Calculated properties

When BaNi2Ga2 (space group I4/mmm) is calculated with SevenNet-0 (machine-learned potential), the G$_H$ is 18.11 GPa, the VRH-averaged elastic modulus E is 49.25 GPa, the elastic stiffness constant C$_{11}$ is 79.96 GPa, the elastic stiffness constant C$_{12}$ is 31.62 GPa, the elastic stiffness constant C$_{13}$ is 63.45 GPa and the elastic stiffness constant C$_{33}$ is 94.71 GPa.
We ran HISS on tetragonal AuNiPt$_8$ (space group P4/m, #83) (remark: doubtful) and found that its net spin moment is 0.50 μ_B/atom.
We ran DFT (LDA) on Ti2Ni (space group I4/mmm) (-1.2% biaxial strain in the (001) plane) and found that its density of electronic states g(E) within roughly 0.2 eV on either side of the Fermi level is 0.774 states/eV per atom, its ⟨v$_F$⟩ is 3.316 10⁵ m/s, its E(ε) − E(0) is 2.256 meV per atom and its average of the two in-plane principal stresses (tension taken as positive) is -2.235 GPa.
We ran MACE-MPA-0+D3(BJ) (machine-learned potential) on monoclinic In$_3$AsS$_2$Se$_4$ (space group Cm, #8) (lattice fixed to that of Sb$_3$AsS$_2$Se$_4$) (remark: without LO-TO splitting) and found that its highest phonon wavenumber at q = 0 (without LO–TO splitting) is 261 cm-1.